With r2SCAN on r2SCAN+rVV10 geometries, we obtain for a surface Al atom (bonded to 4 O, and to F of the adsorbate; 2.4 Å below the adsorbate-free surface's top heavy atom) beside intact adsorbed HF on bare amorphous Al<sub>2</sub>O<sub>3</sub> substrate (surface concentration Γ = 0.90 nm⁻²) (remark: one small patch, and a learned potential made the glass; at best metastable, as a reacted form is lower) a ground-state Bader charge of Al of 2.51 e and a Bader charge on core-ionised Al, counting the hole's positive charge of 2.96 e.